Calculated properties

With ωB97M-V//ωB97X-D3(BJ), we obtain for the gas-phase dissociation GaMe2(AsH3)⁺ → GaMe(AsH3)⁺ + CH3 (remark: not checked against measurements) a dissociation energy at 0 K of 3.31 eV.
With HISS, we obtain for oxygen vacancy (V_O) close to the interface between amorphous HfO2 and amorphous InGa3Zn2O8 (z = 0.2 Å into a-HfO2 (z = 0 at interface 1), bonding neighbors: 2 Hf, 1 In) (remark: one site in one model; one charge is only metastable; includes a wider rearrangement of the stack; a lower structure may be missing; the same calculation in HSE06 missed its lab check) a transition level above valence band of amorphous InGa3Zn2O8 (+2/0) of 4.52 eV.
With ωB97X-D3(BJ), we obtain for the gas-phase reaction MoO2Br2 + Si(OCH3)(OSiH3)3 → MoO2(CH3O)Br + SiBr(OSiH3)3 (second reactant: a molecular model of a methoxy group; surface modeled: silica) a reaction entropy at 298 K and 1 bar of 9.5 J/(mol K) and a zero-point contribution to the reaction enthalpy of -1.6 kJ/mol.
With rev-vdW-DF2, we obtain for adsorbed CCHCO on Ir(211) a net Bader charge on the adsorbate of -0.54 e, a work function change on adsorption (one adsorbate per 1.09 nm²) of 0.27 eV and a highest harmonic wavenumber of the adsorbate of 3006 cm-1.